Calculated properties

With MACE-MPA-0 (machine-learned potential), we obtain for BiPbSnSbO4Cl2 in Cm (SL with (m, n) = (2, 2)) a V/N of 20 A^3/atom. Calculations on MnNiSe2 in P-4m2 with optPBE-vdW yield a computed electronic band gap of 0.0 eV.